DFT results

When Y₃AlN₂ (P6₃/mmc) is calculated with DFT (r2SCAN), the partial DOS of Y 4d states at EF per eV and Y atom is 0.49, the partial DOS of Al 3p states at EF per eV and Al atom is 0.41 and the partial DOS of N 2p states at EF per eV and N atom is 0.030.

We ran DFT (r2SCAN) on CuNiTe₃ (Cmc2₁) and found that its partial DOS of Cu 3d states at EF per eV and Cu atom is 0.17, its partial DOS of Ni 3d states at EF per eV and Ni atom is 0.60, its partial DOS of Te 5s states at EF per eV and Te atom is 0.025 and its partial DOS of Te 5p states at EF per eV and Te atom is 0.48.

We ran DFT (r2SCAN) on HfZr₃Bi₂P₂ (P3m1) and found that its partial DOS of Hf 5d states at EF per eV and Hf atom is 0.41, its partial DOS of Zr 4d states at EF per eV and Zr atom is 0.45, its partial DOS of Bi 6s states at EF per eV and Bi atom is 0.007, its partial DOS of Bi 6p states at EF per eV and Bi atom is 0.051 and its partial DOS of P 3p states at EF per eV and P atom is 0.021.

We ran DFT (r2SCAN) on MgRh (C2/m) and found that its partial DOS of Rh 4d states at EF per eV and Rh atom is 0.42.

We ran DFT (r2SCAN) on ScZr₂As₂ (P4/mbm) and found that its partial DOS of Sc 3d states at EF per eV and Sc atom is 0.70, its partial DOS of Zr 4d states at EF per eV and Zr atom is 0.59, its partial DOS of As 4s states at EF per eV and As atom is 0.007 and its partial DOS of As 4p states at EF per eV and As atom is 0.036.

When Ca2Rh4Sn3Ge (P-4m2) is calculated with DFT (r2SCAN), the partial DOS of Ca 3d states at EF per eV and Ca atom is 0.35, the partial DOS of Rh 4d states at EF per eV and Rh atom is 0.45, the partial DOS of Sn 5s states at EF per eV and Sn atom is 0.046, the partial DOS of Sn 5p states at EF per eV and Sn atom is 0.40, the partial DOS of Ge 4s states at EF per eV and Ge atom is 0.039 and the partial DOS of Ge 4p states at EF per eV and Ge atom is 0.56.

When Ni₂S (Cmc2₁) is calculated with DFT (r2SCAN), the partial DOS of Ni 3d states at EF per eV and Ni atom is 0.61 and the partial DOS of S 3p states at EF per eV and S atom is 0.30.

When hexagonal cupric selenide is calculated with DFT (r2SCAN), the partial DOS of Cu 3d states at EF per eV and Cu atom is 0.23 and the partial DOS of Se 4p states at EF per eV and Se atom is 0.31.